DFT results

compound	space group	theory	result
orthorhombic BaVTe3 (barium vanadium telluride)	Cmc21, no. 36	r2SCAN+rVV10	(ρλ)_max (worst transport axis) 137 ×10⁻¹⁶ Ω m²; current spin polarisation P 8 %
orthorhombic La3Mg4Rh4 intermetallic	Immm, no. 71	r2SCAN	(ρλ)_max (worst transport axis) 32.5 ×10⁻¹⁶ Ω m²